Simulation summary

Q: What does r²SCAN give for HfZnAl [Imma]?
A: The cohesive energy with spin-orbit coupling is 4.13 eV/atom.

Q: What does r²SCAN give for CaIrVO6 [C2/c]?
A: The cohesive energy with spin-orbit coupling is 5.40 eV/atom.